When Hf2TaNi2Si3 (Cm) (-2.4% biaxial strain in the (001) plane, other dimensions held) is calculated with SevenNet-0 (machine-learned potential), the energy relative to the unstrained cell is 23.44 meV/atom and the mean in-plane stress, positive in tension is -11.31 GPa.